Compound & Space group & Theory & Effective density of states at the valence band edge at room temperature [cm⁻³] & Valence-band separation Ev1 − Ev2 within the VBM spin channel [eV] & ΔE to VB top of opposite spin [eV] \\
\hline
CoCrF6 & P-1 & r²SCAN+U & 6.7e+20 & 0.02 & 1.61 \\
Gd4O4Se3 & Amm2 & r2SCAN & 2.5e+19 & 0.14 & 0.01 \\